DFT results

[HSEsol] monoclinic Mg2Ru3O8 (space group C2/m) (remark: doubtful): calculated bandgap = 0.6 eV